First-principles data

r2SCAN run on monoclinic hafnium oxide, (Ti_Hf + Li_i) complex, charge +1, atom: Ti with 7 O at 1.91 to 2.49 Å and 1 Li at 2.37 Å, part of the defect finished: Bader charge of Ti (ground state) = 2.29 e
ωB97M-V/SMD//B3LYP-D4 run on Si nitride Si-N scission by HF (SiF3-NHSiH3 cluster, aqueous phase), with 6 extra explicit water molecules and 1 M etchant, via an associative route (remark: this method missed its lab check) finished: Gibbs energy of the third intermediate relative to the separated reactants (adduct, 25 °C) = -58.0 kJ/mol, Gibbs energy of the fourth transition state relative to the separated reactants (Si-N breaks and H transfer, 25 °C) = -19.6 kJ/mol, Gibbs energy of the product complex relative to the separated reactants (25 °C) = -59.8 kJ/mol
DD-PBE0 on HSE06 geometries run on tetragonal germanium dioxide, (Ga_Ge + Si_Ge) complex, charge +1, spin 1, about Cs symmetry, nucleus: O with 3 Ge at 1.89 to 1.90 Å, 2.64 Å from the atom with the most spin, mean of 2 alike finished: isotropic ¹⁷O hyperfine coupling a = -2.01 MHz, axial ¹⁷O hyperfine coupling b (A∥ = a + 2b) = -2.75 MHz, quadrupole coupling eQVzz/h of ¹⁷O = 7.75 MHz, net spin on the atom (in its Voronoi cell) = 0.028 electrons
r2SCAN+rVV10 run on HfF4(-111), reaction Hf(NMe2)* + F* + Ga(NMe2)3(g) → Hf(NMe2)2* + GaF(NMe2)2(g) at a top Hf atom (originally bonded to 6 F), 1.78 nm² cell (remark: not checked against measurements; a state may be metastable) finished: reaction energy of the ligand's uptake = 0.20 eV
r2SCAN+rVV10 run on H/α-quartz SiO2(0001) (single adatom, bare siloxane-terminated surface) (remark: not checked against measurements) finished: adsorption energy from the free atom (negative if bound) = -0.049 eV
HSE06-D3(BJ) on r2SCAN+rVV10 geometries run on parallel bilayer of GaSe-type AlSe on GaSe sliding from AbbA BccB to AbbA CaaC stacking, anion positions in capital letters, lowest plane first, strained to remove the lattice mismatch (remark: not checked against measurements) finished: change in the electrostatic potential step (vacuum above minus below) = 13.0 mV, switchable 2D polarization (half the magnitude of the change in the vertical dipole per area) = 0.058 pC/m
r2SCAN+rVV10//rev-vdW-DF2 run on reaction HI* → H* + I* on Ru(0001) precovered with 1.9 chd per nm², 1.59 nm² cell, chd: 1,3-cyclohexadiene (remark: the same calculation in rev-vdW-DF2 missed its lab check on clean surfaces' barriers; any barrier to entering the layer is left out; the saddle is mainly another motion than the bond's breaking) finished: energy of the transition state relative to the gas-phase reactant = -0.70 eV
rev-vdW-DF2 run on NbI5 adsorbed on a silicon-terminated NbSi2(10-12) slab precovered with 9.8 hydrogen atoms per nm², surface cell area 1.53 nm² (remark: this method missed its lab check on clean surfaces; the surface itself rearranges; the layer rearranges into a higher form than its reference, and a lower one may exist; an adsorbed state may be short-lived; it may split as it lands) finished: change in adsorption energy from the clean surface (positive if weaker) = 1.17 eV
PBEsol run on single Rh adatom on Rh(111) at an N coverage of 0.25 ML (remark: the same calculation in r2SCAN+rVV10 missed its lab check on metal adatoms; the added element's arrangement is assumed) finished: adsorption energy from the free atom (negative if bound) = -6.318 eV
HSE06 run on N on Ge's site with added H near the interface of pseudomorphic Si0.5Ge0.5 on Si(001), at a depth of 3.1 Å in the Si0.5Ge0.5 from interface 1 (remark: one site in one model; shallow levels aren't counted; the passivant doesn't stay bonded at the defect) finished: stable charge with the Fermi level at the VBM of Si0.5Ge0.5 = 0.00 e, stable charge with the Fermi level at the CBM of Si0.5Ge0.5 = -1 e
DD-PBE0 on HSE06 geometries run on sapphire (alumina), (Ca_Al + F_O) complex, charge +1, spin 1/2, about C1 symmetry, nucleus: Ca with 5 O at 2.07 to 2.30 Å and 1 F at 2.10 Å, part of the defect, 4.06 Å from the atom with the most spin (remark: the isotropic part lacks core polarization) finished: isotropic ⁴³Ca hyperfine coupling a = -12.4 MHz, axial ⁴³Ca hyperfine coupling b (A∥ = a + 2b) = -3.42 MHz
optB88-vdW//rev-vdW-DF2 run on SiH4 adsorbed on a silicon-terminated TaSi2(10-12) slab precovered with 9.2 chlorine atoms per nm², surface cell area 1.53 nm² (remark: the same calculation in rev-vdW-DF2 missed its lab check on clean surfaces; the surface itself rearranges; an adsorbed state may be short-lived; the layer has a lower arrangement that the search missed; may include a further rebuilding of the surface; the layer is metastable) finished: adsorption energy (negative if bound) = -0.28 eV
DD-PBE0 on HSE06 geometries run on diamond cubic silicon, (S_Si + H_i) complex, charge 0, spin 1/2, about C3v symmetry, nucleus: Si with 4 Si at 2.36 to 2.37 Å, 5.91 Å from the atom with the most spin, mean of 6 alike (remark: the cell is far too small for this state) finished: net spin on the atom (in its Voronoi cell) = 0.009 electrons
r2SCAN run on a-InZnO (In:Zn = 1:5), In atom (with a share of the trapped electrons; neighbours O at 2.18, 2.22 and 2.24 Å; H at 2.45 Å; nearest metal Zn at 2.98 Å; 1.72 Å from the defect) at an O vacancy holding one H (charge -1; as H on metal; the missing O was bonded to 2 In and 1 Zn; nearest metals In at 1.7 Å, Zn at 1.8 Å, In at 2.6 Å, Zn at 2.8 Å and In at 3.0 Å) (remark: not checked against measurements; a learned potential made the glass; it may ionize in a larger cell; metals trap two of the electrons, and in HSE06 such forms are almost never as stable as charge +1; without the cell's charged background, about 0.2 eV higher per unit of positive charge; with the core hole its sign may differ) finished: initial-state In 1s binding-energy shift (relative to its element's mean in the defect-free film) = 0.20 eV, initial-state In 1s binding-energy shift (relative to the same atom without the defect) = 0.20 eV
r2SCAN + harmonic transition-state theory run on Ti2N (dititanium nitride) (space group No. 136), migration of the B interstitial, parallel to [001], where diffusion is fastest (remark: not checked against measurements; one saddle of the network is mostly a move of host atoms, with an assumed prefactor) finished: log10 of the diffusivity in m²/s (100 °C) = -14.0, log10 of the diffusivity in m²/s (400 °C) = -11.0, log10 of the diffusivity in m²/s (800 °C) = -9.6, activation energy of diffusion (Arrhenius slope at 400 °C) = 0.49 eV, log10 of the diffusion prefactor D0 in m²/s (400 °C) = -7.3
RPBE on r2SCAN+rVV10 geometries run on short-circuited RuO2(100)/Hf0.5Zr0.5O2(001)/RuO2(100) capacitor with a polar Pca2_1 film and O-terminated electrodes, 10 cation planes thick, ordered alloy, rutile RuO2 strained to fit the film, abrupt single-domain model, polarization counted from cubic fluorite (remark: the same calculation in HSE06 missed its lab check; sensitive to spin) finished: electron barrier (interface that the polarization points away from) = 3.21 eV, electron barrier (interface that the polarization points toward) = 1.73 eV, hole barrier (interface that the polarization points away from) = 0.92 eV, hole barrier (interface that the polarization points toward) = 2.40 eV
r2SCAN+rVV10 with PBEsol's Born charges and ε∞ run on perovskite LaLuO3, (111) film at +2% biaxial strain, space group P21/c, pseudocubic axes a ≤ b ≤ c, single domain at 0 K and fixed strain (remark: not checked against measurements) finished: lowest principal static permittivity = 26.8, middle principal static permittivity = 29.9, highest principal static permittivity = 34.8
r2SCAN+rVV10 run on Pca2_1 Hf0.5Zr0.5O2(111) ferroelectric capacitor with Pt(111) electrodes under short-circuit boundary conditions, thickness = 10 cation planes, ordered alloy configuration, misfit strain applied to the fcc Pt electrodes, abrupt interfaces and a single domain assumed, polarization w.r.t. nonpolar cubic fluorite (remark: the same calculation in HSE06 missed its lab check; an electrode reconstructed) finished: electron barrier (interface that the polarization points away from) = 2.43 eV, electron barrier (interface that the polarization points toward) = 2.40 eV, hole barrier (interface that the polarization points away from) = 2.16 eV, hole barrier (interface that the polarization points toward) = 2.19 eV
rev-vdW-DF2 run on solid La2(OtBu)2(C5H5)4, molecular crystal, sp. gr. P21/c, Z(primitive) = 2, assumed isotypic with the Er analogue finished: density = 1.697 g/cm³, lattice constant along the unique axis = 15.985 Å, lowest optical phonon wavenumber at Γ = 12 cm-1
r2SCAN run on an extra Nb atom in hydrogenated amorphous silicon carbonitride (SiCN:H) with 39% H, charge 0, mean over cells' lowest sites (remark: the glass is a bond-switching model) finished: Bader charge of Nb = 1.74 e, net spin moment = 1 μB
r2SCAN run on 2H-aluminum nitride, (B_Al + N_i) complex, charge +1, Cs symmetry, local vibrational mode: the highest of 2, mainly a stretch of N-N (remark: the ground state's spin is unsure) finished: share of the mode's kinetic energy (on the defect's N) = 0.51, share of the mode's kinetic energy (on an N 1.28 Å from the defect's N) = 0.49, angle of the motion from the c axis (for the defect's N) = 64 degrees
HSE06 (partly with r2SCAN force constants) + T-matrix and Boltzmann transport run on 4H-silicon carbide, point defect Ir_C, 4H structure, iridium relaxes away from the quasi-cubic carbon site, net charge -1, 1 × 10^20 defects/cm^3, ignoring scattering by free carriers (remark: the same calculation in r2SCAN missed its lab check on dopants that give free carriers; from a small supercell, whose images affect the defect strongly) finished: mean phonon-defect scattering rate from the mass change alone (2 THz) = 4.9 ns⁻¹, mean phonon-defect scattering rate from the mass change alone (3 THz) = 64 ns⁻¹, mean phonon-defect scattering rate from the mass change alone (4 THz) = 800 ns⁻¹, mean phonon-defect scattering rate from the mass change alone (6 THz) = 140 ns⁻¹, mean phonon-defect scattering rate from the mass change alone (8 THz) = 63 ns⁻¹, mean phonon-defect scattering rate from the mass change alone (12 THz) = 80 ns⁻¹
HSE06 run on ordered Hf0.5Zr0.5O2 (space group No. 7), point defect Fe_Hf, spin-5/2 center of approximate C1 symmetry in the +1 charge state, polar o-phase, Hf and Zr ordered on alternate (001) planes (remark: a lower, rearranged state exists) finished: net spin on all the Fe atoms = 3.69 electrons, net spin on all the Hf atoms = 0.00 electrons, net spin on all the O atoms = 1.30 electrons, net spin on all the Zr atoms = 0.01 electrons
r2SCAN ΔSCF on r2SCAN+rVV10 geometries run on Ge(100)-(2×1), with one OH and one H on each dimer, and every OH on the same side of the row, C atom (in C11H24HfN3; bonded to H, 2 C and Hf; one of 5 alike) of reacted HfCp(NMe2)3 (turned into C11H24HfN3 (with H from the slab, on O)), coverage 0.78 per nm² (remark: its lab check passed, but had no case like this; other products may be lower) finished: core-level C 1s binding energy (from the vacuum level of the adsorbate-free surface, calibrated to one measured line) = 289.21 eV